Calculated properties

With DFT (LDA), we obtain for the (100) surface of LaSi₂NbO₈ in I4̄m2, #119 (d_slab = 10.3 Å) (remark: doubtful: it includes the strain energy of another functional's geometry) an E_surf of 0.63 J/m^2.
With PBE+D3(BJ), we obtain for Bi₂Sb₂S₃TeSe₂ in Cm, #8 an average volume per atom of 26.3 Å^3/atom.
With DFT (LDA), we obtain for the aluminum indium gallium arsenide AlInGa₂As₄ in P4̄2m, #111 a maximum zone-centre phonon frequency ω_max of the modelled cell of 355.0 cm^-1 and a mixing enthalpy with respect to P4̄3m InGa₃As₄ and P4̄3m Al₃InAs₄ of 2.403 meV per atom.
With DFT-PBEsol, we obtain for the point defect V_Pb⁰ in B1 lead monosulfide (32-atom cell, Pb-rich growth conditions) an E_form of 2.40 eV.
Calculations on a sheet of 3R-WS2 in R3m (5 layers) with DFT-HSE06 yield a calculated minimum vertical band gap of 2.159 eV. Measurements on bulk WS2 (3R, R3m) find a smallest direct gap of 2.06 eV (77 K, A exciton transition energy, exciton binding not added).
Calculations on intermetallic AuCu₂Sn in Ama2, #40 with PET-OMAD-S (machine-learned potential) yield an enthalpy of formation of -0.03 eV atom⁻¹.
Calculations on the (001) surface of alpha-cristobalite germanium(IV) oxide (d_slab = 7.3 Å) with DFT-PBE yield an electron affinity of 5.96 eV.
Calculations on Zr2SSe3 in Cm with r²SCAN+D3(BJ) yield a unit-cell parameter a of 13.84 Å, a lattice constant b of 3.761 Å and a unit cell dimension c of 6.499 Å.
Calculations on a neutral Ti vacancy in HfTi2VO8 in Cmmm (24-atom cell, from the pure elements) with DFT-PBEsol yield an E_form of 10.81 eV.
Calculations on TiWMoReS₈ in Pmm2, #25 with GFN1-xTB (tight binding) (remark: doubtful: it relaxed to a cell whose proportions differ from the given one's by over 8%) yield an average volume per atom of 16.7 Å^3/atom.
Calculations on a free-standing 2D crystal of Sn₄TeS₃Se₄ in P3m1, #156 (1 ML) with r²SCAN+D3(BJ) yield an energy of cleavage of 0.28 J/m^2.
Calculations on the (110) surface of B2 ScAg in Pm-3m (4.9 Å film) with PET-OMat-S (machine-learned potential) yield an E_surf of 1.02 J/m^2.